DFT results

HSE06 predicts that Co₆Nb₂Ta₅(101̄1) in R3̄m, no. 166 (4.2 Å slab) has a computed band gap of 0.00 eV.

WC predicts that a (110) slab of CdPd (film thickness ~11 Å) has a computed band gap of 0.00 eV.

HISS predicts that a (110) film of CaSnO3 (about 12 Å thick (on the ordered crystal's own axes)) has a computed band gap of 3.90 eV.

r2SCAN gives CuTi₆Te₂(101̄0) in P6̄2m, no. 189 (12.2 Å slab) a computed band gap of 0.00 eV.